First-principles data

DFT-r2SCAN gives Mo at the (11-21)[1-100] symmetric tilt grain boundary of hcp Ru (area per solute atom of 0.84 nm²) (remark: this method missed its lab check) a solute binding energy at the most stable site relative to a substitutional site in bulk Ru, negative if bound of -0.19 eV.